- CaTa₄O₁₁(101̄2)/LaYO₃(001): r2SCAN+rVV10 with HSE06 band edges valence offset (film less substrate) -0.725 eV, conduction offset (film less substrate) -2.13 eV
- RbI(110)/RbHoSe₂(101̄4): r2SCAN+rVV10 with HSE06 band edges (remark: 4f levels left out) valence offset (film less substrate) -1.22 eV, conduction offset (film less substrate) 0.819 eV